Formula & Space group & Case & Functional & Remark & Result \\
\hline
silyl-transfer reaction TaI5 + Si2Cl6 → Ta(SiCl3)I4 + SiCl3I in the gas phase & - & - & ωB97X-D3(BJ) & an atom bridges the metal and another atom in the product & Ta-Si distance (new bond in the first product) 2.57 Å; Ta-Si Mayer bond order (new bond in the first product) 0.86; Hirshfeld charge on the Ta in the first product 0.27 e \\
Co_4/α-MoO3(010) (clean surface) & - & most stable isomer lying flat on the surface & r²SCAN+rVV10 & may include a change of the surface itself; an atom lies within the surface; the flat form isn't level & shortest Co-Co distance within the cluster 2.35 Å; shortest distance to a surface O atom 1.81 Å; net Bader charge on the cluster 3.60 e; net Hirshfeld spin moment on the cluster 6.7 μB; adhesion energy against the free cluster frozen in this shape (positive if bound) 10.70 eV \\
amorphous phase of In-Ga-Zn-O with 2:3:1 cation stoichiometry & - & O atom (neighbours Ga at 1.79 Å (which has 4 O), In at 2.08 Å (5 O), In at 2.11 Å (6 O)), undefected host, quenched structure no. 8, broadening width 1 eV, energies corrected to reproduce the experimental peak in ZnO & LAK with a full core hole on r²SCAN geometries & not checked against measurements; a learned potential made the glass & peak cross-section of the O K-edge absorption (1st of 3 peaks) 1.11 Mb; peak cross-section of the O K-edge absorption (2nd of 3 peaks) 0.82 Mb; peak cross-section of the O K-edge absorption (3rd of 3 peaks) 0.54 Mb \\
NbSi2 & P6222 & free-standing 1.01 nm diameter [0001] nanowire, 36 atoms per repeat, as Nb12Si24 & RPBE on rescaled r²SCAN geometries & partly reconstructed from the ideal cut; functionals differ widely on its moments; its moments gain little, and may vanish with more k-points & largest atomic magnetic moment 0.00 μB \\
cubic Ir & Fm-3m & oxygen-sulfur complex with each atom occupying its own iridium vacancy in an off-centre position, 108-site supercell, r = 2.82 Å, lattice-site spacing 2.72 Å, no neighbours of the host in common, O with 3 Ir neighbours, S with 4 Ir neighbours & PBEsol on rescaled r²SCAN geometries & the same calculation in r2SCAN missed its lab check on indium's pairs in Cu and Ag; may include binding to the vacancies beside the guests & binding energy (positive if they attract) 0.855 eV \\
orthorhombic lutetium silicide LuSi & Cmcm & complex of a lutetium-site vacancy and a nitrogen interstitial, in a hole beside the vacant site & LAK + defect scattering theory & not checked against measurements; probably only metastable against splitting into two defects & residual resistivity in the dilute limit (averaged over directions) 65.3 μΩ cm per at.% \\
tetragonal rutile O2Sn & - & complex of indium replacing tin and indium replacing tin, charge +1, spin 3/2, about C1 symmetry, nucleus: Sn with 6 O at 2.01 to 2.16 Å, 5.17 Å from the atom with the most spin & PBEsol on HSE06 geometries & a lower, rearranged state exists; a state with opposed spins is lower; the ground state is unsure; not a gapped ground state in this method & net spin on the atom (in its Voronoi cell) -0.006 electrons \\
clean Al(111) surface & - & band of the symmetric C-H stretch of CH3 bonded to C (2 modes per cell) at the reacting site after the step Ru(dmbd)(CO)3 → Ru(dmbd)(CO)2* + CO* (dmbd = 2,3-dimethylbutadiene), 1.1 nm² surface cell & rev-vdW-DF2 & the product may have lower forms & mean length of the stretching bonds 1.105 Å \\
polar orthorhombic (Pca21) Hf0.25Zr0.75O2 with Ti on 3.12% of the cation sites & - & no applied stress, Zr24Hf7TiO64 quasirandom supercell (one configuration), homogeneous reversal via polar-spacer layer interchange & r²SCAN+rVV10 & - & mean travel of the anions relative to the cations 0.569 Å; effective charge of an anion over its travel -1.97 e \\
gas-phase formation of AlH3 and SiH3CH3 from AlH2(CH3) and SiH4 via ligand exchange & - & - & PBE0-D3(BJ)//ωB97X-D3(BJ) & not checked against measurements & reaction enthalpy at 298 K 3.5 kJ/mol \\
van der Waals stack of two oppositely oriented MgI2 monolayers in the AbC AcB arrangement & - & stacking sequence read from the bottom up, capital letters denote anions & rev-vdW-DF2 with spin-orbit coupling & not checked against measurements & valence band maximum relative to the vacuum above (at Γ) -6.161 eV; share of the valence band maximum on layer 1 from the bottom 55 %; share of the valence band maximum on layer 2 from the bottom 45 %; conduction band minimum relative to the vacuum above (at M) -3.010 eV; share of the conduction band minimum on layer 1 from the bottom 36 %; share of the conduction band minimum on layer 2 from the bottom 64 % \\
vapor-phase protolysis CuI + CH3CH(CH3)OH -> Cu(CH3CH(CH3)O) + HI & - & - & ωB97X-D3(BJ) & - & reaction entropy at 298 K and 1 bar -13.5 J/(mol K); zero-point contribution to the reaction enthalpy -16.3 kJ/mol \\
cubic BN (F-43m) with Se/(Se+N) = 3.12% (2.7×10²¹ cm⁻³) & - & non-SOC calculation, ordered array of neutral impurities, host at its undoped r2SCAN lattice constants & TASK on r²SCAN geometries & not checked against measurements & shift on doping of the lowest level into which the valence band edge splits -1.240 eV; spectral weight of the lowest level into which the valence band edge splits 9 %; shift on doping of the second-lowest level into which the valence band edge splits 0.181 eV; spectral weight of the second-lowest level into which the valence band edge splits 88 % \\
SiGe (F-43m) at 6.25% Mn occupancy of the Si site (1.5×10²¹ Mn atoms per cm³) & - & neutral dopants arranged periodically in an ordered alloy, fixed undoped r2SCAN cell, without spin-orbit interaction & HSE06 on r²SCAN geometries & not checked against measurements; its carriers are neither clearly free nor bound; the valence band edge is ill-defined & calculated mean energy of the majority-spin impurity band in the gap (above the valence band edge) 0.32 eV; calculated bottom of the majority-spin impurity band in the gap (above the valence band edge) 0.03 eV; calculated top of the majority-spin impurity band in the gap (above the valence band edge) 0.91 eV; filling of the majority-spin impurity band in the gap 13 %; share on Mn of the majority-spin impurity band in the gap 17 %; share on Mn's neighbors of the majority-spin impurity band in the gap 37 % \\
N on Si's site with added H near the interface of pseudomorphic Si0.5Ge0.5 on Si(001) & - & 3.1 Å into the Si from interface 1 & HSE06 & one site in one model; not checked against measurements & binding energy (positive if bound) relative to interstitial H 6.8 Å into the Si (Fermi level at the VBM of Si0.5Ge0.5) 2.05 eV; binding energy (positive if bound) relative to interstitial H 6.8 Å into the Si (Fermi level at mid-gap of Si0.5Ge0.5) 2.21 eV; binding energy (positive if bound) relative to interstitial H 6.8 Å into the Si (Fermi level at the CBM of Si0.5Ge0.5) 1.48 eV \\
interstitial H near the interface of Si3N4 on the polar faces of Al0.25Ga0.75N & - & 0.1 Å into the amorphous Si3N4 from interface 2, the N face, (000-1), of Al0.25Ga0.75N against Si3N4, bonded to 1 N at charge +1, bonded to 1 Si at charge -1 & HSE06 & one site in one model; includes a wider rearrangement of the stack; the H stays a proton, with its electrons on the stack's own atoms; its depth differs with its charge; this method missed its lab check & effective correlation energy U (charge 0) -3.26 eV \\